{"compound": "AgCuIn₂Se₄", "space_group": "I4̄", "method": "HSE06 + SOC", "intrinsic carrier concentration ni at T = 600 K [cm⁻³]": 7.9e+15}
{"compound": "MgPdSr", "space_group": "Pnma", "system": "neutral point defect V_Sr, in the strontium-rich limit", "method": "r²SCAN", "remark": "ends as Mg on Sr's site beside a vacancy of Mg", "variation of the total magnetic moment [μ_B]": 0.0}
{"compound": "Bi₃In₁₂Mg", "space_group": "P4/mmm", "method": "r²SCAN", "hull distance [meV atom⁻¹]": 95}
{"compound": "Co₄Fe₃Mn", "space_group": "P4/mmm", "method": "r2SCAN + SOC", "orbital moment μL of Mn for spins parallel to the c axis [μ_B]": 0.014, "μ_orb of Mn (spins ∥ a) [μ_B]": 0.014}
{"compound": "Sc2MgMn", "space_group": "P4/mmm", "method": "r2SCAN + SOC", "orbital moment μL of Mn for spins parallel to the c axis [μ_B]": 0.010, "μ_orb of Mn (spins ∥ a) [μ_B]": 0.010}
{"compound": "GeHfTe", "space_group": "P4/nmm", "method": "r2SCAN + SOC", "remark": "The undoped crystal's own electrons and holes change the coefficient by 10 μV/K or more up to 10²¹ per cm³ at 300 K, up to 10²¹ at 600 K and up to 10²¹ at 900 K, and the second set's often at heavier doping and lower temperature too. Those values, of which some even have their sign reversed, hang on the overlap, and on giving electrons and holes the same relaxation time. r2SCAN can close a real gap. HSE06 gives these bands no gap", "intrinsic Seebeck coefficient at 300 K [μV K⁻¹]": 1, "intrinsic Seebeck coefficient at 600 K [μV K⁻¹]": 1, "intrinsic Seebeck coefficient at 900 K [μV K⁻¹]": 4}
{"compound": "GeO₅Sr₃", "space_group": "P4/ncc", "system": "point defect Geᵢ", "method": "r2SCAN with HSE06 band edges", "remark": "further charges may be stable", "trap depth Ec − Et (−/2−) [eV]": 0.54}
{"compound": "hafnium diphosphide", "space_group": "Pnma", "method": "r2SCAN + SOC", "remark": "The undoped crystal's own electrons and holes change the coefficient by 10 μV/K or more up to 10²¹ per cm³ at 300 K, up to 10²¹ at 600 K and up to 10²¹ at 900 K, and the second set's often at heavier doping and lower temperature too. Those values, of which some even have their sign reversed, hang on the overlap, and on giving electrons and holes the same relaxation time. r2SCAN can close a real gap. HSE06 gives these bands no gap", "intrinsic Seebeck coefficient at 300 K [μV K⁻¹]": 1}
{"compound": "HgO₄Os", "space_group": "C2/c", "method": "r2SCAN+rVV10", "Hg-site Vzz [×10²¹ V/m²]": -37.2, "mercury electric field gradient (EFG) asymmetry parameter": 0.14, "magnitude of CQ(Hg) [MHz]": 348, "highest zero-field quadrupole resonance frequency of the Hg nuclei [MHz]": 175, "Os-site Vzz [×10²¹ V/m²]": 5.54, "osmium electric field gradient (EFG) asymmetry parameter": 0.76}
{"compound": "CsAg2CrCl8", "space_group": "P-1", "method": "r2SCAN+U+rVV10 shifted to the HSE06 gap", "α_dir(589 nm) [per μm]": 7.8}
{"compound": "KPb₂Pt₂", "space_group": "C2/m", "method": "r²SCAN", "Pt-site Vzz [×10²¹ V/m²]": 14.5, "platinum electric field gradient (EFG) asymmetry parameter": 0.66}
{"compound": "Co₃Ir", "space_group": "Pnma", "method": "r²SCAN", "Ir-site Vzz [×10²¹ V/m²]": -1.41, "iridium electric field gradient (EFG) asymmetry parameter": 0.42, "magnitude of CQ(Ir) [MHz]": 27.9, "highest zero-field quadrupole resonance frequency of the Ir nuclei [MHz]": 14.3}
{"compound": "AlAuEr", "space_group": "Pnma", "system": "Au-197 Moessbauer spectrometry", "method": "r²SCAN", "quadrupole splitting (QS) at the Au site [mm/s]": 1.37, "Au-site Vzz [×10²¹ V/m²]": 12.0, "gold electric field gradient (EFG) asymmetry parameter": 0.69}
{"compound": "Fe2P-type Pt2Ge", "space_group": "P-62m", "method": "PBE0", "E_f [eV atom⁻¹]": -0.54}
{"compound": "FeNi15Ge4", "space_group": "P4/mmm", "method": "r2SCAN + SOC", "orbital moment μL of Fe for spins parallel to the c axis [μ_B]": 0.050, "μ_orb of Fe (spins ∥ a) [μ_B]": 0.048}
{"compound": "FePt₂V₂", "space_group": "C2/m", "method": "r2SCAN + SOC", "orbital magnetic moment of vanadium with spins along [0.34 0 1] [μ_B]": -0.005, "orbital magnetic moment of iron with spins along [0.34 0 1] [μ_B]": 0.052, "orbital magnetic moment of platinum with spins along [0.34 0 1] [μ_B]": 0.035, "Fe orbital moment for magnetization along the b axis [μ_B]": 0.058, "Pt orbital moment for magnetization along the b axis [μ_B]": 0.023}
{"compound": "Ba2TmNbO6", "space_group": "Fm-3m", "system": "Nb vacancy, in the growth that favours it most", "method": "r2SCAN with HSE06 band edges", "ΔEf(q = +3) with the Fermi energy at the VBM [eV]": 1.83, "ΔEf(q = +2) with the Fermi energy at the VBM [eV]": 3.50, "ΔEf(q = +1) with the Fermi energy at the VBM [eV]": 5.16, "ΔEf(q = -1) with the Fermi energy at the VBM [eV]": 8.00}
{"compound": "CoNiPt", "space_group": "Imm2", "method": "r²SCAN", "nickel electric field gradient (EFG) asymmetry parameter": 0.29}
{"compound": "CsMgNpTe₃", "space_group": "Cmcm", "method": "r2SCAN+rVV10 shifted to the HSE06 gap", "α_dir(589 nm) [per μm]": 7.1}
{"compound": "CeLaNa₂Sn₂", "space_group": "P6̄m2", "method": "r²SCAN", "hull distance [meV atom⁻¹]": 1, "DOS(EF) [per eV per atom]": 0.11, "unrenormalised electronic heat capacity coefficient [mJ/(mol K²)]": 1.62}
{"compound": "LaMg2PtAu", "space_group": "I4mm", "method": "r²SCAN", "Pt-site Vzz [×10²¹ V/m²]": -22.6, "platinum electric field gradient (EFG) asymmetry parameter": 0.00, "Au-site Vzz [×10²¹ V/m²]": -24.2, "gold electric field gradient (EFG) asymmetry parameter": 0.00}
{"compound": "Cl₈Np₂V", "space_group": "C2/m", "method": "r2SCAN+U+rVV10 shifted to the HSE06 gap", "direct absorption edge (α = 10 μm⁻¹) [eV]": 3.96}
{"compound": "MnPdPtRh", "space_group": "Pmmm", "method": "r²SCAN", "Pd-site Vzz [×10²¹ V/m²]": -1.31, "magnitude of CQ(Pd) [MHz]": 21.0, "highest zero-field quadrupole resonance frequency of the Pd nuclei [MHz]": 5.80, "Pt-site Vzz [×10²¹ V/m²]": -3.35, "platinum electric field gradient (EFG) asymmetry parameter": 0.90}
{"compound": "BaBi₂O₆", "space_group": "Fddd", "system": "mobile holes (h⁺)", "method": "HSE06 + SOC", "thermoelectric power at 600 K and a carrier density of 1e+18 cm⁻³ [μV K⁻¹]": 750, "thermoelectric power at 600 K and a carrier density of 1e+19 cm⁻³ [μV K⁻¹]": 552, "thermoelectric power at 600 K and a carrier density of 1e+20 cm⁻³ [μV K⁻¹]": 357, "thermoelectric power at 600 K and a carrier density of 1e+21 cm⁻³ [μV K⁻¹]": 188}